formula	space group	system	functional	remark	result	expt.
Co3IrMo4	Pmm2, No. 25	at a pressure of 6 GPa	SCAN	-	density of states within about 0.2 eV of the Fermi level 0.861 states/eV per atom	-
Ge2Ti	Pnma, No. 62	at the lattice parameters of WGe2	optB86b-vdW	-	theoretical band gap 0.00 eV	unstrained Ge2Ti (Fddd): band gap = 0 eV (metallic, no gap)
Al4Co3Cu	P3m1, No. 156	-	PBEsol	-	net moment 0.44 μB per atom	-
C3Si2	C2/m, No. 12	-	r2SCAN	-	volume 10.0 Å³ per atom	-
Al5CoRu4	P4/mmm, No. 123	-	MACE-MPA-0 (machine-learned potential)	-	lowest optical phonon at the zone centre (negative if imaginary) 78.52 cm⁻¹	-
KFeHf2O6	Amm2	-	r2SCAN+rVV10	not the ground state; doubtful	mean electron mass 5.05 electron masses	-
ZrCo5	F-43m	-	optB86b-vdW	-	density of states within about 0.2 eV of the Fermi level 1.342 states/eV per atom; spin polarisation near the Fermi level -73.32 %; largest spin moment on one atom 1.651 μB	-
Ga2SSeTe	Cc, No. 9	+4.5% shear deformation between [010] and [001]	LAK	doubtful	mean electron mass 0.45 electron masses	-
PtY2	Pnma, No. 62	biaxial ε∥ = +1%, (100) plane	PET-MAD-S 1.6 (machine-learned potential)	-	volume 25.1 Å³ per atom	-
BeCd3Mg2Te6	P3m1, No. 156	(0001) plane strained biaxially by -1.5%, remaining dimensions unchanged	r2SCANh	-	theoretical smallest direct gap 2.179 eV	-
C4H6N2Te3	P21/c, No. 14	-	HSE06+D3	-	volume 16.4 Å³ per atom	-
C4SiTa2V	P3m1, No. 156	-	PBEsol+DMFT	-	largest lasting moment of a d shell in the paramagnet 0.106 μB; largest instantaneous moment of a d shell 1.687 μB; mass enhancement of the quasiparticles 1.067	-
CoNi5Pd3Pt	Pm, No. 6	-	BEEF-vdW	-	density of states within about 0.2 eV of the Fermi level 1.369 states/eV per atom; spin polarisation near the Fermi level -70.68 %; largest spin moment on one atom 1.885 μB	-
Co2FeIn2Ir2Mn	I222, No. 23	-	SevenNet-0 (machine-learned potential)	-	transverse speed of sound in a polycrystal 1.352 km/s; elastic Debye temperature 187.6 K	-
RhSn2	Cmce, No. 64	+1% [100] uniaxial strain	OFR2	doubtful: the average over energy may be far from the value at the Fermi level itself, and can even change the other way	density of states within about 0.4 eV of the Fermi level 0.379 states/eV per atom	-
Al3As2Ga3Sb4	P3m1, No. 156	biaxial ε∥ = -1.6%, (10-10) plane	PET-OMat-S+D3(BJ) (machine-learned potential)	-	volume 26.5 Å³ per atom	-
Cl6CsInV	P312, No. 149	90° spiral magnetic order	LDA	-	net moment 0.00 μB per atom	-
ZnBi2	P-3m1	-	PBEsol+D3	doubtful	density of states within about 0.2 eV of the Fermi level 0.423 states/eV per atom	-
Cs2ZnI4	P21/m	-	PBEsol	-	bulk modulus 8 GPa	-
CoIn3	P42/mnm, No. 136	(100) plane strained biaxially by +1.6%, remaining dimensions unchanged	r2SCAN	-	mean distance to the nearest neighbour 2.615 Å; shortest distance from In to its first shell of neighbours 2.592 Å; longest distance from In to its first shell of neighbours 2.755 Å	-
AlIn2Sb4Y	I4/mmm, No. 139	-	r2SCAN	-	energy of formation -0.27 eV per atom	-
Ge2Se3	R-3, No. 148	-	EV93	-	theoretical band gap 0.00 eV	Ge2Se3 (amorphous): optical gap = 1.8 eV
Co2Ge2Np	I4/mmm, No. 139	-	LDA	-	theoretical band gap 0.00 eV	-
Cr2HfIn	P4/mmm, No. 123	-	PET-OMat-S (machine-learned potential)	not the ground state	shear modulus (Hill average) 60.22 GPa; Young's modulus (Hill average) 151.6 GPa; elastic constant C11 174.6 GPa; elastic constant C12 51.95 GPa; elastic constant C13 86.79 GPa; elastic constant C33 144.2 GPa	-